crystal	space group	system	theory	remark	result
C8H6Te2	P21/c	-	TM	-	theoretical minimum vertical band gap 2.041 eV
TaNb2Co8Al	R3m	spins ferromagnetic	r²SCAN	doubtful	magnetic moment per atom 0.85 μ_B/atom
ThCuPO	P4/nmm	biaxially strained by -1% in the (110) plane	r²SCAN	-	mean density of states in a window of roughly ±0.2 eV centred on E_F 0.035 states/eV per atom; strain energy E_s 2.599 meV/atom; half-trace of the in-plane stress tensor (compression negative) -2.521 GPa
B2Al2P3Sb	Cm	-	PBEsol	doubtful	total (electronic + ionic) dielectric constant 11.9
K2PdF3Cl	Amm2	-	LDA	-	atomic volume 17.7 A^3/atom
V3Mo4	I4/mmm	+0.75% biaxial strain in the (110) plane	PBEsol	-	mean density of states in a window of roughly ±0.2 eV centred on E_F 0.611 states/eV per atom; strain energy E_s 1.752 meV/atom; half-trace of the in-plane stress tensor (compression negative) 2.621 GPa
Cs2TlBr3	Immm	-	PBEsol	-	shear modulus (VRH average) 6.12 GPa; Hill-averaged Young's modulus 16.13 GPa; VRH Poisson's ratio 0.318; polycrystalline P-wave velocity 2.225 km/s; aggregate shear-wave velocity V_S 1.150 km/s
Co2AgPd	P21/m	in the Co2NiPd lattice	r²SCAN	-	mean density of states in a window of roughly ±0.2 eV centred on E_F 0.644 states/eV per atom; electron spin polarization in an energy window around E_F -62.65 %; largest local spin magnetic moment μ_spin 1.975 Bohr magnetons
HfNbSnS6	P-31c	-	HSE06+D3(BJ)	doubtful: it includes the strain energy of another functional's geometry	heat of formation -1.12 eV per atom
Na2AgTlF6	R3	-1% biaxial strain in the (11-20) plane	PET-MAD-S 1.6 (machine-learned potential)	-	atomic volume 14.7 A^3/atom
Nb3Mo3Ni2	P4mm	-	LDA	-	heat of formation 0.03 eV per atom
Ca2PtCuAl4	Amm2	-	PBEsol	without LO-TO splitting	highest-frequency Γ mode without LO–TO splitting 337 cm⁻¹
RhPdIn2	Fm-3m	-	LDA	-	atomic volume 16.4 A^3/atom
Mo4IrCoSi2	P-4m2	-	LDA	-	magnetic moment per atom 0.12 μ_B/atom
Cd3MnTe4	R3m	FM state	TASK	-	theoretical E_g 1.82 eV
CoNi3Cu2	P3m1	ε_[11-20] = -1.2%, uniaxial	PBEsol	-	mean density of states in a window of roughly ±0.2 eV centred on E_F 0.970 states/eV per atom; electron spin polarization in an energy window around E_F -61.85 %; largest local spin magnetic moment μ_spin 1.660 Bohr magnetons; strain energy E_s 1.331 meV/atom; uniaxial stress (+ tensile, − compressive) -3.379 GPa